Computed values

Fe7Al12 (1-11) (space group P-1, #2) by r²SCAN -> surface energy 1.82 J/m²
SnVO4 (space group I41md) by HSE06 -> theoretical least direct gap 2.76 eV, density 5.96 g/cm³, energy above competing phases 50 meV/atom
Ta8Rh (3-1-21) (space group R-3, #148) by r²SCAN -> surface energy 2.83 J/m²
Co3Sn4 (20-1) (space group C2/m, #12) by r²SCAN -> adsorption energy of whole H2O in r2SCAN -0.51 eV
Hf4N5 (space group I4/m, #87) by r²SCAN+rVV10 -> net magnetic moment 0.00 μB per atom
HfRu3B (space group Pm-3m), (111) surface, slab: large by RPBE -> adsorption energy of CO by RPBE -2.24 eV
beta-MnO2 (space group P42/mnm) by r²SCAN+U -> shear modulus 118 GPa, Young's modulus 306 GPa
CuPtSbS2 (130) (space group Cmc2_1, #36) by r²SCAN+rVV10 -> work function 5.14 eV
Sr5LaO6 (space group C2/m), (130) surface by r²SCAN -> surface energy 0.62 J/m²
Ag5Sb (space group Cmmm, #65) by r²SCAN+rVV10 -> shear modulus 26 GPa, Young's modulus 73 GPa
ZnMnB4C16N16 (space group P-3m1, #164) by r²SCAN+rVV10 -> bulk modulus 20 GPa
Er2Cu11Ga6 (space group R-3m, #166) by r²SCAN -> bulk modulus 124 GPa